DFT results

reaction AlH(Cp)* → Al(Cp)* + H* on Al-terminated Ni2Al3(10-11)
functional: optB88-vdW//rev-vdW-DF2
remark: the same calculation in rev-vdW-DF2 missed its lab check
energy barrier for the surface reaction from the adsorbed initial state: 0.24 eV

SiH<sub>2</sub>Cl<sub>2</sub>(a) → SiHCl<sub>2</sub>(a) + H(a) on Si-terminated Mo<sub>3</sub>Si(110) predosed to a coverage of 8.9 Cl atoms/nm², A = 1.35 nm²
functional: RPBE//rev-vdW-DF2
remark: it may split as it lands; the barrier may be too low, as DFT didn't follow the whole path; the reactant is unbound in this method, so this means little
energy barrier for the surface reaction from the adsorbed initial state: 3.03 eV

cleavage of CO<sub>2</sub>* into CO* and O* on Ir(111) with 7.8 CO per nm² preadsorbed, A = 1.03 nm²
functional: RPBE//rev-vdW-DF2
remark: the layer rearranges into a higher form than its reference, and a lower one may exist; the reactant is unbound in this method, so this means little
energy barrier for the surface reaction from the adsorbed initial state: 1.82 eV

reaction Rh(EtCp)(cod)* → Rh(cod)* + (EtCp)* on Rh(211) precovered with 7.3 CO per nm², 1.78 nm² cell, cod: 1,5-cyclooctadiene
functional: rev-vdW-DF2
remark: this method missed its lab check on clean surfaces' barriers
energy barrier for the surface reaction from the adsorbed initial state: 0.68 eV
energy of the activated complex relative to the reactant in the gas phase: -1.37 eV

the reaction cyclo[CH2CH2CH2CH2CH2CH2CH2CH2]* → cyclo[CH2CH2CH2CH2CH2CH2CH2CH]* + H* on Al/Cu-terminated θ-CuAl2(101)
functional: RPBE//rev-vdW-DF2
remark: the reactant is unbound in this method, so this means little
energy barrier for the surface reaction from the adsorbed initial state: 1.88 eV

N<sub>2</sub>O* dissociation to N<sub>2</sub>* + O* on CH<sub>2</sub>CHCH<sub>2</sub>/Ru(0001) with 2.9 CH<sub>2</sub>CHCH<sub>2</sub> species/nm², A = 1.02 nm²
functional: rev-vdW-DF2
remark: this method missed its lab check on clean surfaces' barriers
energy barrier for the surface reaction from the adsorbed initial state: 0.15 eV
transition-state energy relative to the separately adsorbed products: 2.70 eV
energy of the activated complex relative to the reactant in the gas phase: -1.41 eV

bond-breaking step that turns adsorbed SiH<sub>2</sub>I<sub>2</sub> into adsorbed SiH<sub>2</sub>I plus iodine adatom on Si/Ti-terminated Ti<sub>5</sub>Si<sub>3</sub>(0001)
functional: r2SCAN+rVV10//rev-vdW-DF2
remark: the same calculation in rev-vdW-DF2 missed its lab check; run without spin, with rev-vdW-DF2's change with spin added; the program warned about an electronic state; an adsorbate has partly split; it probably has a faster way to split
energy barrier for the surface reaction from the adsorbed initial state: 0.32 eV

NH<sub>3</sub>* → NH<sub>2</sub>* + H* on EtCp-precovered Mo(110) (2.3 EtCp/nm²), A = 1.75 nm²
functional: rev-vdW-DF2
remark: this method missed its lab check on clean surfaces' barriers
energy barrier for the surface reaction from the adsorbed initial state: 0.55 eV
transition-state energy relative to the separately adsorbed products: 1.68 eV

reaction ScCp3* → Sc(cyclo[CCHCHCHCH])Cp2* + H* on Al/Sc-terminated Al3Sc(111) precovered with 2.5 (Cp) per nm², A = 2.03 nm²
functional: r2SCAN+rVV10//rev-vdW-DF2
remark: the same calculation in rev-vdW-DF2 missed its lab check on clean surfaces' barriers; the surface itself rearranges; an adsorbed state may be short-lived; only an estimate, as no saddle converged
energy barrier for the surface reaction from the adsorbed initial state: 0.94 eV

CH<sub>3</sub>CH* → CH<sub>2</sub>CH* + H* step on the (001) face of Al/Cu-terminated η2-CuAl, indexed with b < c < a
functional: rev-vdW-DF2
remark: this method missed its lab check
energy barrier for the surface reaction from the adsorbed initial state: 1.16 eV

Si<sub>3</sub>H<sub>8</sub>* → SiH<sub>3</sub>SiH<sub>2</sub>* + SiH<sub>3</sub>* on acac-precovered (2.6 nm⁻²) Co/Si-terminated CoSi(100), 1.56 nm² cell, acac: acetylacetonate
functional: rev-vdW-DF2
remark: this method missed its lab check on clean surfaces' barriers; an adsorbate has partly split; it may split as it lands
energy barrier for the surface reaction from the adsorbed initial state: 0.98 eV

dissociation of adsorbed Al(CH<sub>3</sub>)<sub>2</sub>Cl into adsorbed Al(CH<sub>3</sub>)Cl and CH<sub>3</sub> on the Al/Ni-terminated NiAl(110) surface bearing 3.2 CH<sub>2</sub>CHCH<sub>2</sub> per nm², A = 0.94 nm²
functional: r2SCAN+rVV10//rev-vdW-DF2
remark: the same calculation in rev-vdW-DF2 missed its lab check on clean surfaces' barriers; the barrier may be too high, as the path starts above the reactants' lowest state; the saddle has no imaginary mode on a rigid slab
energy barrier for the surface reaction from the adsorbed initial state: 0.69 eV
energy of the activated complex relative to the reactant in the gas phase: -0.71 eV
change in apparent activation energy relative to the clean surface, both measured from the gas phase: 0.31 eV

the reaction C2H4* → CH2CH* + H* on Al/Ru-terminated RuAl(110)
functional: r2SCAN+rVV10//rev-vdW-DF2
remark: the same calculation in rev-vdW-DF2 missed its lab check; the slab's lower magnetic state isn't used
energy barrier for the surface reaction from the adsorbed initial state: 0.26 eV
energy of the activated complex relative to the reactant in the gas phase: -1.30 eV

SiH<sub>3</sub>CH<sub>3</sub>(ads) → SiH<sub>2</sub>CH<sub>3</sub>(ads) + H(ads) on Si-terminated CoSi<sub>2</sub>(111), iPr-amd-precovered at 1.3 nm⁻², 1.49 nm² cell, iPr-amd: N,N'-diisopropylacetamidinate
functional: RPBE//rev-vdW-DF2
remark: the reactant is unbound in this method, so this means little
energy barrier for the surface reaction from the adsorbed initial state: 1.66 eV

reaction Ti(CH3)(NH2)Cp2* → Ti(CH3)Cp2* + NH2* on N/Ti-terminated TiN(100)
functional: RPBE//rev-vdW-DF2
remark: the barrier may be too low, as DFT didn't follow the whole path; the top lies below the separated reactants or products
energy barrier for the surface reaction from the adsorbed initial state: 0.83 eV

the reaction Si3H8* → SiH3SiH2SiH2* + H* on Si-terminated NiSi2(111) precovered with 15.6 Ni per nm², 1.15 nm² cell
functional: r2SCAN+rVV10//rev-vdW-DF2
remark: the same calculation in rev-vdW-DF2 missed its lab check on clean surfaces' barriers; an adsorbate has partly split; it may split as it lands
energy barrier for the surface reaction from the adsorbed initial state: 0.27 eV

reaction SiBr<sub>3</sub>CH<sub>3</sub>* → SiBr<sub>3</sub>* + CH<sub>3</sub>* on Si/Ti-terminated C54-TiSi<sub>2</sub>(131) (axes a < b < c)
functional: optB88-vdW//rev-vdW-DF2
remark: the same calculation in rev-vdW-DF2 missed its lab check; only an estimate, as no saddle converged; further bonds break past the saddle
energy barrier for the surface reaction from the adsorbed initial state: 0.56 eV
energy of the activated complex relative to the reactant in the gas phase: -0.70 eV

SiH<sub>4</sub>* → SiH<sub>3</sub>* + H* on CsCl-type RuSi(110), Ru/Si termination, 2.1 C(CH2)3 per nm² precoverage, 0.97 nm² cell, tmm: trimethylenemethane
functional: rev-vdW-DF2
remark: this method missed its lab check on clean surfaces' barriers; it may split as it lands
energy barrier for the surface reaction from the adsorbed initial state: 0.31 eV

the reaction Al(CH3)3Cl* → Al(CH3)3* + Cl* on Al-terminated D023-ZrAl3(110)
functional: RPBE//rev-vdW-DF2
energy barrier for the surface reaction from the adsorbed initial state: 0.60 eV

reaction Mo((CH3)3CN)2(N(CH3)2)2* → Mo((CH3)3CN)2(N(CH3)2)* + N(CH3)2* on Si-terminated tetragonal MoSi2(112) precovered with 4.8 CH3 per nm², A = 1.65 nm²
functional: RPBE//rev-vdW-DF2
remark: the surface itself rearranges; the layer rearranges into a higher form than its reference, and a lower one may exist; the reactant is unbound in this method, so this means little
energy barrier for the surface reaction from the adsorbed initial state: 5.23 eV

bond-breaking step that turns adsorbed COH into adsorbed CO plus hydrogen adatom on Hf/N-terminated HfN(100)
functional: r2SCAN+rVV10//rev-vdW-DF2
remark: the same calculation in rev-vdW-DF2 missed its lab check
energy barrier for the surface reaction from the adsorbed initial state: 0.88 eV

the reaction Ni(acac)2* → Ni(CH3C(O)CHC(CH2)O)(acac)* + H* on Ni/Si-terminated NiSi(111) precovered with 5.2 Cl per nm², 1.54 nm² cell, acac: acetylacetonate
functional: r2SCAN+rVV10//rev-vdW-DF2
remark: the same calculation in rev-vdW-DF2 missed its lab check on clean surfaces' barriers; the layer rearranges into a higher form than its reference, and a lower one may exist; the search may have missed a lower arrangement of the layer
energy barrier for the surface reaction from the adsorbed initial state: 1.40 eV

the reaction Si3H8* → SiH3SiHSiH3* + H* on Si-terminated HfSi(210) (axes b < c < a)
functional: rev-vdW-DF2
remark: this method missed its lab check; an adsorbate has partly split; the barrier may be too low, as DFT didn't follow the whole path
energy barrier for the surface reaction from the adsorbed initial state: 0.70 eV

the reaction H2* → 2 H* on Al-terminated Al3Ta(110) precovered with 10.0 C per nm², 1.4 nm² cell
functional: rev-vdW-DF2
remark: this method missed its lab check on clean surfaces' barriers; the surface itself rearranges; the layer rearranges into a lower form than its reference; counts from the reactant's rearranged layer; may include a further rebuilding of the surface; a lower path may have been missed
energy barrier for the surface reaction from the adsorbed initial state: 0.38 eV